Computed values

Crystal  System  Method  Remark  Result
aqueous reaction CH3C(O)OOH + H12Si6 (SMILES [SiH2]1[SiH2][SiH2][SiH2][SiH2][SiH2]1) → CH3COOH + H12OSi6 (SMILES O1[SiH2][SiH2][SiH2][SiH2][SiH2][SiH2]1)  1 M undissociated species in pure water, implicit solvent only  ωB97M-V/SMD//B3LYP-D4  checked against only a few measurements  Gibbs free energy of reaction at 25 °C -480.3 kJ mol⁻¹; electronic energy difference ΔEel (products minus reactants) -486.7 kJ mol⁻¹
C on Si's site near the interface of nitrided SiO2 on the polar faces of 4H-SiC  0.9 Å into the amorphous SiO2 from interface 2, the C face, (000-1), of 4H-SiC against nitrided SiO2, at a site bonded to 1 C + 3 O  HISS  one site in one model; a metastable level in HSE06; includes a wider rearrangement of the stack; its depth differs with its charge; the same calculation in HSE06 missed its lab check  (-1/-2) charge transition level above the VBM of 4H-SiC 3.14 eV
wz-ZnO(10-10) surface, modified from bare by replacing O with 2 F (4.5 nm⁻²)  recoil ejection of ZnF from the surface, ZnF (bridging ligands included) given a 7.219 eV kick normal to and out of the surface, 1 Zn-O, 4 Zn-F and 1 F-Zn bonds to the surface, Zn lying 0.88 Å below the top atom, 1.34 nm² lateral cell, 0 K, one MD run, desorbing fragment = kicked atoms with retained ligands, minus any that broke loose  r²SCAN molecular dynamics  may be off, as the trajectory didn't conserve energy well  M_frag (atomic spheres) at 129.2 fs 0.00 Bohr magnetons; M_frag (atomic spheres) at 164.12 fs 0.00 Bohr magnetons; M_frag (atomic spheres) at 199.18 fs 0.00 Bohr magnetons; M_frag (atomic spheres) at 235.18 fs 0.00 Bohr magnetons
gaseous SiBr(NMe2)3  name: bromotris(dimethylamino)silane  G0W0@ωB97X-D3(BJ)//ωB97X-D3(BJ)  -  ionisation energy of occupied level 1, counted from the highest, degenerate levels grouped 8.7 eV; ionisation energy of occupied level 2, counted from the highest, degenerate levels grouped 10.3 eV; ionisation energy of occupied level 3, counted from the highest, degenerate levels grouped 12.1 eV; ionisation energy of occupied level 4, counted from the highest, degenerate levels grouped 12.5 eV; ionisation energy of occupied level 5, counted from the highest, degenerate levels grouped 12.6 eV; ionisation energy of occupied level 6, counted from the highest, degenerate levels grouped 13.2 eV
diffusion of the pair of substitutional C and a vacancy on Si sites along the (101) twin boundary in MnP-type NiSi  -  r2SCAN  not checked against measurements  migration energy barrier in the [010] direction 0.88 eV; migration energy barrier in the [-101] direction 1.55 eV; minimum migration barrier over directions, relative to the bulk value 0.04 eV; migration barrier in the easiest direction minus the bulk's, plus the segregation energy -0.20 eV
amorphous In-Ga-Zn oxide (In:Ga:Zn = 3:1:2)  In atom (with a share of the trapped electrons; neighbours O at 2.15, 2.17, 2.23 and 2.23 Å; nearest metal In at 2.78 Å; 4.21 Å from the defect) at interstitial H (charge -1; as a hydroxyl; nearest metals Ga at 2.3 Å, Zn at 2.5 Å, In at 2.6 Å, In at 2.8 Å and Zn at 2.8 Å)  LAK ΔSCF on r²SCAN geometries  not checked against measurements; a learned potential made the glass; it may ionize in a larger cell; metals trap two of the electrons, and in HSE06 such forms are almost never as stable as charge +1; without the cell's charged background, about 0.2 eV higher per unit of positive charge  EB(In 3d) − ⟨EB(In 3d, defect-free film)⟩ -0.64 eV
amorphous Ga-Zn oxide (Ga:Zn = 1:1)  O atom (bonded to 4 Zn; 3.96 Å from the defect) at an O vacancy (charge +2; the missing O was bonded to 4 Zn; nearest metals Zn at 1.8 Å, Zn at 2.1 Å, Zn at 2.4 Å, Zn at 2.5 Å and Ga at 3.0 Å)  LAK on r²SCAN geometries  such values missed their lab check; a learned potential made the glass  nuclear quadrupole coupling constant C_Q of ¹⁷O 2.94 MHz
a-In–Ga–Zn–O with cation ratio In:Ga:Zn = 1:4:1  O atom (bonded to 3 Ga; 3.32 Å from the defect) at an O vacancy holding two H (charge +2; as one H on metal and a hydroxyl; the missing O was bonded to 3 Ga and 1 Zn; nearest metals Ga at 1.8 Å, Ga at 2.0 Å, Ga at 2.4 Å, Zn at 2.7 Å and Ga at 3.5 Å)  r2SCAN  such values missed their lab check; a learned potential made the glass  nuclear quadrupole coupling constant C_Q of ¹⁷O 5.96 MHz; η (EFG) 0.36